DFT (r2SCAN) run on Hf5Ru6Zn (Immm) finished: states at Fermi level with spin-orbit coupling = 0.41 per eV per atom, cohesive energy with spin-orbit coupling = 6.42 eV/atom